Within r²SCAN, BaIn2HfF8 (P2/m, #10) is found to have a mean Ba Bader volume of 25.4 Å^3, a mean In Bader volume of 29.9 Å^3, a mean Hf Bader volume of 9.8 Å^3 and a mean F Bader volume of 16.0 Å^3.